DFT results

## trigonal InYTeO6 [P-31c]
r2SCAN meta-GGA results
G: 71.5 GPa
tensile modulus: 185 GPa
Poisson's ratio (μ): 0.29
crystallographic density Dx: 5.99 g/cc
B: 141 GPa
universal anisotropic index: 0.52

## NdRuSi [P4/nmm]
r2SCAN meta-GGA results
Vzz(Ru): 5.25 ×10²¹ V/m²
asymmetry parameter η of the Ru EFG tensor: 0.00
magnitude of CQ(Ru): 58.4 MHz
highest NQR transition frequency for Ru: 17.5 MHz
Vzz(Si): 0.32 ×10²¹ V/m²
asymmetry parameter η of the Si EFG tensor: 0.00

## triclinic YbGe2VO7 [P1]
HSE06 hybrid DFT results
theoretical electronic band gap: 2.52 eV

## orthorhombic Mn4Hf3Ge4 [Immm]
r2SCAN meta-GGA results
ΔEf: -0.47 eV per atom

## monoclinic VNi2TeSe2 [P21/m]
r²SCAN+rVV10 results
magnetization M: 0.00 Bohr magnetons per atom

## orthorhombic Pd8Mn2Si [Immm]
r2SCAN meta-GGA results
largest sphere-integrated spin magnetic moment: 4.17 μ_B

## GdY3S6 [P21/m]
r²SCAN shifted to the HSE06 gap results
n (λ = 589 nm, E at 5° to a): 2.64
nb(589 nm): 2.67
index of refraction at 589 nm almost perpendicular to the ab-plane: 2.68

## orthorhombic Ti6SiC4 [Cmcm]
r2SCAN meta-GGA results
⟨V_Bader⟩(Ti): 9.1 Å^3
⟨V_Bader⟩(Si): 22.4 Å^3
⟨V_Bader⟩(C): 13.1 Å^3

## monoclinic BiLa6Sb3Te2 [C2/m]
r²SCAN+rVV10 results
lanthanum 5d occupation number per atom: 2.0
lanthanum 4f occupation number per atom: 0.2
occupied La 4f band center relative to the Fermi level: -1.95 eV
bismuth 6s occupation number per atom: 1.6
occupied Bi 6s band center relative to the Fermi level: -10.74 eV
bismuth 6p occupation number per atom: 3.7

## orthorhombic Fe14MnCr [Cmmm]
r2SCAN meta-GGA results
plasma frequency: 4.36 eV
Fermi velocity vF (rms): 3.62 ×10⁵ m/s
interconnect figure of merit ρλ: 11.7 ×10⁻¹⁶ Ω m²
lowest plasma frequency ωp: 4.18 eV
largest intraband plasma frequency: 4.51 eV
ρ0λ along the best axis: 9.91 ×10⁻¹⁶ Ω m²

## EuIBr [Pnma], 151Eu Mössbauer spectrum
r²SCAN+rVV10 results
δIS (Eu, rel. to EuF3): -14.6 mm/s
quadrupole coupling eQV_zz at the Eu site: 5.24 mm/s
Vzz(Eu): 4.17 ×10²¹ V/m²
asymmetry parameter η of the Eu EFG tensor: 0.91

## hexagonal Zr6Ge2B [P-62m]
r2SCAN meta-GGA results
ρλ along the worst axis: 33.3 ×10⁻¹⁶ Ω m²

## orthorhombic CuK2Br2Cl2 [Cmmm]
HSE06 hybrid DFT results
theoretical electronic band gap: 2.42 eV

## orthorhombic AgIrLa2 [Pnma]
r2SCAN meta-GGA results
⟨V_Bader⟩(La): 24.2 Å^3
⟨V_Bader⟩(Ir): 30.0 Å^3
⟨V_Bader⟩(Ag): 30.0 Å^3

## orthorhombic RhZrP [Pnma]
HSE06 hybrid DFT results
theoretical electronic band gap: 0.00 eV

## tetragonal Zn4La2Ge3Si [P-4m2]
r2SCAN meta-GGA results
ε1 at 633 nm: 0.79
imaginary part of the dielectric function at 633 nm: 28

## orthorhombic V2O3F [Amm2]
r²SCAN+U results
electron effective mass: 4.10 m_e

## LiCa4Ag3 [Pmm2]
r2SCAN meta-GGA results
abs. cross section per particle volume (small sphere in water, 400–700 nm): 58 μm²/μm³
abs. cross section per particle volume (small sphere in water, 700–1350 nm): 4.3 μm²/μm³

## TlInCr2O8·2H2O [C2/m]
r²SCAN shifted to the HSE06 gap results
optical absorption edge at 1 μm⁻¹ (direct transitions only): 3.34 eV
theoretical absorption onset energy minus bandgap: 0.06 eV
optical absorption edge at 10 μm⁻¹ (direct transitions only): 3.43 eV
direct absorption coefficient at 589 nm: 0.00 per μm
ideal PCE at 0.5 μm absorber thickness (direct transitions only): 2.0 %

## triclinic bismuth octaborate [P-1]
r2SCAN meta-GGA results
electron effective mass: 2.40 m_e

## cubic osmium dioxide [Pa-3]
r2SCAN meta-GGA results
reflectance at a wavelength of 450 nm: 52 %
reflectance at a wavelength of 550 nm: 79 %
reflectance at a wavelength of 633 nm: 77 %
reflectance at a wavelength of 650 nm: 78 %

## Mn2Pd4Pt3 [C2/m]
r2SCAN meta-GGA results
electronic density of states at the Fermi level N(EF): 0.90 per eV per atom

## Sr2VS4 [P21/m]
HSE06 hybrid DFT results
largest unsigned sphere-projected magnetic moment among vanadium sites: 0.88 μ_B

## monoclinic Zn2Cu2PtNi2 [C2/m]
r2SCAN meta-GGA results
N(EF) including spin-orbit coupling: 0.58 per eV per atom
binding energy per atom relative to free atoms (SOC included): 3.74 eV per atom

## orthorhombic NiK2Br2Cl2 [Fmmm]
r²SCAN+U+rVV10 results
average partial charge on potassium by Bader partitioning: 0.85 e
average partial charge on nickel by Bader partitioning: 1.05 e
average partial charge on bromine by Bader partitioning: -0.66 e
average partial charge on chlorine by Bader partitioning: -0.72 e

## tetragonal Bi2Pd9V [P4/mmm]
r2SCAN meta-GGA results
bismuth 6p occupation number per atom: 3.0
occupied Bi 6p band center relative to the Fermi level: -4.68 eV

## C6H7NO2 [P-1]
r²SCAN+SOC results
valence-band spin splitting Δv: 0.00 meV
k-linear spin-splitting coefficient of the valence band: 0.00 eV Å
conduction band spin-splitting energy: 0.00 meV
k-linear conduction-band spin-splitting coefficient: 0.00 eV Å

## hexagonal Ti3Hf3Ge2Si [P-62m]
r2SCAN meta-GGA results
G: 91.0 GPa
tensile modulus: 226 GPa
Poisson's ratio (μ): 0.24
crystallographic density Dx: 9.00 g/cc
B: 146 GPa
universal anisotropic index: 0.48

## Mg2Pt4Ga3 [Cmce]
r2SCAN meta-GGA results
ΔEf: -0.76 eV per atom

## tetragonal cesium tetraphenylborate [I-42m]
r²SCAN+rVV10 results
electron effective mass: 3.60 m_e

## monoclinic Mn2Zr2Si2C [C2/m]
r2SCAN meta-GGA results
stiffness coefficient c44: 148 GPa
stiffness coefficient c55: 93.3 GPa
stiffness coefficient c66: 105 GPa
stiffness coefficient c15: 12.4 GPa
stiffness coefficient c25: -4.1 GPa
stiffness coefficient c35: -16.3 GPa

## V(BF4)2 [C2/m]
r²SCAN+U+rVV10 results
ΔEf: -3.00 eV per atom